Simulation summary

GGA-PBEsol run on Ag2SbTi (space group P4/mmm), using the TiCu2Sb cell parameters finished: basal-plane resistivity due to electron-phonon scattering at 300 K = 9.045 μΩ cm, phonon resistivity ρ_ph parallel to c at T = 300 K = 14.26 μΩ cm, λ = 0.143, electronic mean free path at T = 300 K = 14.08 nm
r2SCAN-L run on AgBaGa2In (space group Imm2) (remark: doubtful: it includes the strain energy of another functional's geometry) finished: heat of formation = -0.40 eV per atom
GGA-PBEsol run on stannite CdCu2SiTe4 (space group I-42m), biaxially strained by +0.5% in the (001) plane finished: strain energy = 0.271 meV per atom, average in-plane normal stress (+ tensile, − compressive) = 0.318 GPa
r²SCAN run on magnesium tetraphosphide (space group P21/c), pressurized to 10 GPa finished: maximum first-shell Mg–neighbour separation r_max = 2.696 angstrom, relative change in volume ΔV/V_0 = -11.40 %